According to BEEF-vdW, a neutral Ni monovacancy (site 1 of 4) in Ga2Ni9Mo in P4/mmm (48 atoms per supercell, pure elements as reference) (remark: doubtful: it includes the strain energy of another functional's geometry) has an E_form of 1.60 eV.
According to r2SCAN+D3(BJ), a (1 0 0) slab of Cd5OS4 in I-4m2 (4.1 Å thick film) (remark: doubtful: the cells may differ in a second way, such as a distortion that only some of them made, so their differences needn't come from the stated change) has a VBM depth below vacuum of 5.93 eV.
At the HSE06 hybrid DFT level, InLa4Cl5 in C2/m shows an electronic DOS in a window of about ±0.4 eV centered on the Fermi energy of 0.376 states/eV per atom.
At the r2SCAN meta-GGA level, a neutral Hf-on-Pd antisite (next to 1 Ag, 5 Hf and 4 Pd) in Hf2Pd3Ag in P4mm (24-atom cell) shows an average outward breathing displacement of the defect's nearest neighbours of 0.051 Å and a maximum host-atom displacement of 0.271 Å.